First-principles data

Se substituting for S (next to 2 Ti and 1 Zr) in ZrTiS4 [C2/m] (1 in 24) was studied in DD-PBE0, where its calculated largest energy gap near the Fermi level equals 0.777 eV and its calculated HOMO-LUMO energy gap ΔEHL equals 0.777 eV.
Within HSE06, Mg2Cd3S5 [R3m] is found to have a calculated largest energy gap near the Fermi level of 2.700 eV and a calculated HOMO-LUMO energy gap ΔEHL of 2.700 eV.
hexagonal perovskite Ba5Ta4O15 was studied in evGW0@r²SCAN, where its calculated largest energy gap near the Fermi level equals 5.038 eV and its calculated HOMO-LUMO energy gap ΔEHL equals 5.038 eV. In the lab, it shows a band gap of 3.9 eV (layered perovskite type, powder).
Within HISS, TaCl4 [C2/m] is found to have a calculated largest energy gap near the Fermi level of 2.546 eV and a calculated HOMO-LUMO energy gap ΔEHL of 2.546 eV.
Within r2SCAN, Al substituting for B (site 1 of 2) in Ga3B4P7 [I-4m2] (12.5% Al) is found to have a calculated largest energy gap near the Fermi level of 0.618 eV and a calculated HOMO-LUMO energy gap ΔEHL of 0.618 eV.
Te substituting for P in ZnGePAs [Cc] (1 in 8) was studied in r²SCAN+D3(BJ)-ATM+SOC, where its calculated largest energy gap near the Fermi level equals 0.912 eV and its calculated HOMO-LUMO energy gap ΔEHL equals 0.000 eV.
Within HSE06, a Br-for-F substitution (6-fold site) in CsNa2F3 [Immm] (site fraction 1/15) is found to have a calculated largest energy gap near the Fermi level of 6.412 eV and a calculated HOMO-LUMO energy gap ΔEHL of 6.412 eV.
A vanadium-for-Si substitution in sinoite (Si2N2O) (site fraction 1/16) was studied in PBEsol, where its calculated largest energy gap near the Fermi level equals 2.005 eV and its calculated HOMO-LUMO energy gap ΔEHL equals 0.364 eV.